Computed values

Within rVV10, a 2D slab of InNbO3 (space group R-3) (4 layers) is found to have a calculated direct gap E_g,dir of 1.460 eV. Within HSEsol, the (010) α-RuP4 surface (space group P21/c) (11.6 Å film) is found to have a calculated direct gap E_g,dir of 1.053 eV. When bulk RuP4 (r, CdP4 type, P21/c) is measured, the band gap is 0.38 eV (powder, 300 to 500 K, thermal gap, twice the resistivity activation energy, resistivity vs temperature). the (001) CaMgGe surface (space group P4/nmm) (14.6 Å film) was studied in HSE12s, where its calculated direct gap E_g,dir equals 0.520 eV. the (100) Mg2Cd3STe4 surface (space group Imm2) (9.0 Å film) was studied in PBEsol+D3(BJ), where its calculated direct gap E_g,dir equals 2.066 eV. The (100) surface of Ag5F4Br (space group I4/m) (3.9 Å film) was studied in HSE06, where its calculated direct gap E_g,dir equals 2.835 eV. The (010) surface of Cd2ZnSeTe2 (space group Cmc21) (7.6 Å film) was studied in PBEsol, where its calculated direct gap E_g,dir equals 1.447 eV. Within PBEsol, the (110) Sr2OTe surface (space group Cmcm) (16.2 Å film) is found to have a calculated direct gap E_g,dir of 1.724 eV. Within HSE06, the (010) surface of AgH3NBr (space group P21/m) (11.8 Å film) is found to have a calculated direct gap E_g,dir of 3.715 eV.